Simulation summary

IrF4/IrAl(110) with mixed Al/Ir termination; rev-vdW-DF2 (remark: this method missed its lab check); adsorption energy E_ads (negative = bound) -5.01 eV; formation energy (reference species: Ir(s), HF(g), H2(g)) -0.23 eV